## Na2LiRhCl6 (R3), neutral rhodium on the sodium site (Rh_Na) (site 2 of 2), 30-site supercell
r2SCAN meta-GGA results
total spin magnetic moment of the cell: 2 Bohr magnetons
largest atomic spin magnetic moment: 0.788 Bohr magnetons

## Pb3CdS2Se2 (R-3m), (11-20) surface, 6.2 Å thick
HISS+SOC results
electron affinity: 4.76 eV

## LaScPd5PtSi (Cm)
DFT (PBEsol) results
remark: doubtful: the cell and its end members may not have kept one structure
mixing enthalpy with respect to Cm La2Pd5PtSi and Cm Sc2Pd5PtSi: 19.16 meV per atom

## Zr2CoNi (P21/m)
EAM (force field) results
remark: doubtful: it relaxed to a cell whose proportions differ from the given one's by over 8%
lowest zone-centre optic mode frequency (negative when imaginary): 43.94 cm⁻¹

## BaSrGa4O8 (P-31m), neutral Cu interstitial, 42-atom cell, from the pure elements
r2SCAN+SOC results
remark: doubtful: it includes the strain energy of another functional's geometry
energy of formation: 3.78 eV

## Bi8Te3SeS2 (Pm)
r2SCAN+D3(BJ) results
mass density: 8.130 g/cm³
mean distance to the closest neighbouring atom: 2.982 Å
lattice parameter along the a axis: 7.455 Å
cell length b: 4.315 Å
unit cell dimension c: 14.18 Å
lattice angle β of the conventional cell: 100.3 deg

## Sc4Pd2AuGa (R-3m), (10-10) surface, 5.4 Å film
HSE06 hybrid DFT results
calculated E_g: 0.00 eV

## NaBTiO4 (I-4), (100) surface, 4.9 Å thick
HSE06 hybrid DFT results
electron affinity: 0.96 eV